ordered CdS0.4Se0.6 (R3m), under biaxial strain of +1% in the (0001) plane, other dimensions fixed / DFT (PBEsol) / lowest zone-center optical phonon frequency (negative if imaginary) 25.74 cm-1
YAlO2S (P4mm) / HSE06 hybrid DFT / calculated direct band gap 4.681 eV
CoNi3Mn4 (Im-3m) / mBEEF / N(E) within ~0.4 eV of EF 0.251 states/eV per atom / spin polarization near EF 33.77 % / highest spin moment of any atom 3.705 Bohr magnetons
LaAl2Si2 (P-3m1) / PET-MAD-S 1.6 (machine-learned potential) / formation enthalpy -0.47 eV per atom
Tl2Ga2STe3 (P3m1) / rVV10 / calculated VBM–CBM gap 0.00 eV
ZrIr2Pt (P4/mmm) / r2SCAN+rVV10 / formation enthalpy -0.90 eV per atom
Na4Be4As3P (I4mm) / DFT (PBEsol) / longitudinal sound velocity vl (polycrystalline) 5.405 km s⁻¹ / isotropic aggregate VS 3.250 km s⁻¹ / elastic Debye temperature θD 418.8 K
LaFBr2 (P63/mmc), -0.75% uniaxial strain along [11-20] / rVV10 / lowest zone-center optical phonon frequency (negative if imaginary) 20.71 cm-1